Computed values

rVV10 gives the Sc_Mo defect (next to 5 Se and 1 Te) in NbMo3Se7Te (space group P1) (1 in 6) a ΔE_sub of -0.4 eV.